[r²SCAN] ZnPbHgSnS₄ (space group Pmm2) (remark: doubtful: the cell and its end members may not have kept one structure): energy of mixing from Pb2HgSnS4 and Zn2HgSnS4 in the Pmm2 structure = 29.02 meV/atom